Computed values

Q: What does hybrid DFT (HSE06) give for the Mn-vacancy pair (Mn_Ga–V_Ga) in α-GaN (charge +1, spin 2, about C1 symmetry, nucleus: Ga with 4 N at 1.93 to 1.94 Å, 4.53 Å from the atom with the most spin) (remark: a state with opposed spins is lower; the ground state is unsure)?
A: The ⁶⁹Ga nuclear quadrupole coupling eQV_zz/h is 8.42 MHz, the EFG asymmetry parameter η is 0.44, the atomic spin population (Voronoi partitioning) is -0.003 electrons, the integrated s spin density inside the atomic PAW sphere is -0.006 electrons, the net p-electron spin within the atom's projector augmented-wave sphere is -0.010 electrons and the integrated d spin density inside the atomic PAW sphere is 0.010 electrons.